Computed values

According to r2SCAN+D4, GeW8Se7S8 [P3m1, #156] has a formation energy of -0.62 eV per atom.
According to r2SCAN+rVV10, VPO2F6 [P1, #1] has a formation energy of -2.74 eV per atom.
According to r2SCAN, Sc6Hf2WC8 [Cm] has a formation energy of -0.70 eV per atom.
At the r2SCAN level, V2S3 [P21/m, #11] shows a formation energy of -1.22 eV per atom.
At the HSE06 level, Tm2GeO5 [Pnma, #62] shows a formation energy of -3.08 eV per atom.
According to r2SCAN, BaSr3Al8 [Pmm2] has a formation energy of -0.29 eV per atom.
At the r2SCAN level, RbK4Ba3Bi4Hf4O24 [P-43m, #215] shows a formation energy of -2.35 eV per atom.
According to r2SCAN, Pt10Au5B2 [P31m] has a formation energy of -0.09 eV per atom.
According to r2SCAN, La3Pd2 [R-3] has a formation energy of -0.67 eV per atom.
According to HSE06, CdZn(NH2)F3 [Cmc21, #36] has a formation energy of -1.49 eV per atom.
At the r2SCAN+rVV10 level, MgSiTe3 [P-1, #2] shows a formation energy of -0.37 eV per atom.
At the r2SCAN level, KSc18B30Sb6 [P-31m] shows a formation energy of -0.81 eV per atom.
According to r2SCAN, Li4Sr4Ga3AlN8 [P1, #1] has a formation energy of -0.83 eV per atom.
At the PBE0 level, Lu8InAl7O24 [P-1, #2] shows a formation energy of -3.32 eV per atom.
According to HSE06, SrCu2O4 [Pbcm, #57] has a formation energy of -1.20 eV per atom.
According to r2SCAN+rVV10, Bi2ThO4Te [P4/mmm, #123] has a formation energy of -2.20 eV per atom.
According to r2SCAN, Hf8HgZn2C6Bi [P21/m, #11] has a formation energy of -0.82 eV per atom.
At the r2SCAN level, Zr6GeTa2O18 [C2/c, #15] shows a formation energy of -3.37 eV per atom.
At the r2SCAN+U level, Mg24Zn4CrV3O32 [C2/m, #12] shows a formation energy of -2.73 eV per atom.
At the r2SCAN level, CaCu5Al7 [Imm2, #44] shows a formation energy of -0.31 eV per atom.
According to r2SCAN+rVV10, Cs2RbPd3In5 [P-6m2, #187] has a formation energy of -0.35 eV per atom.
At the r2SCAN level, Ba24LaO25 [R-3m, #166] shows a formation energy of -2.78 eV per atom.
At the r2SCAN level, BiBeO(PO4) [P31, #144] shows a formation energy of -2.27 eV per atom.
At the r2SCAN level, Ni6IrZn3Ga2C [Pmmm, #47] shows a formation energy of -0.18 eV per atom.
At the r2SCAN level, Ti7Nb2N9 [R-3m, #166] shows a formation energy of -1.80 eV per atom.
At the r2SCAN+U level, Zn7OsW8O32 [P2, #3] shows a formation energy of -2.00 eV per atom.
At the r2SCAN+rVV10 level, K4MgSi2Se2 [P-42m, #111] shows a formation energy of -0.73 eV per atom.
According to r2SCAN, Ba3HgNb2O9 [P-3m1] has a formation energy of -2.80 eV per atom.
According to r2SCAN, TiVMnFe [F-43m] has a formation energy of -0.15 eV per atom.
At the r2SCAN+U level, FeGaO3 [P21/m, #11] shows a formation energy of -1.91 eV per atom.
According to r2SCAN, LiBiO3 [R-3, #148] has a formation energy of -1.29 eV per atom.
At the r2SCAN level, Ra4TiO6 [I4/mmm] shows a formation energy of -2.91 eV per atom.